Simulation summary

Calculations on a shorted metal-ferroelectric-metal structure of Pca2_1 Hf₀.₅Zr₀.₅O₂(001) with Ta-terminated TaN(111) as top and bottom electrodes (8 cation planes thick, ordered alloy, rock-salt TaN strained to fit the film, abrupt single-domain model, polarization counted from cubic fluorite, with 1/2 O added for each outermost cation at its top interface, polarized toward the top interface, at the interface that the polarization points toward) with r2SCAN+rVV10 (remark: not checked against measurements; an electrode reconstructed) yield an areal density of contacts from the film's Hf to the electrode's Ta of 11.4 per nm², a shortest length of contacts from the film's Hf to the electrode's Ta of 3.09 Å and a mean length of contacts from the film's Hf to the electrode's Ta of 3.43 Å.

Calculations on a surface Ga atom (bonded to 3 As, and to N of the adsorbate; 0.4 Å below the adsorbate-free surface's top heavy atom) beside intact adsorbed N2H4 on bare GaAs(110) surface (coverage 0.74 per nm²) with r2SCAN ΔSCF on r2SCAN+rVV10 geometries (remark: its lab check passed, but had no case like this) yield a core-level Ga 2p3/2 binding-energy shift (relative to the substrate's own line) of 0.04 eV, an initial-state part of the Ga 2p3/2 shift (relative to the substrate's own line) of -0.27 eV and a final-state (screening) part of the Ga 2p3/2 shift (relative to the substrate's own line) of 0.31 eV.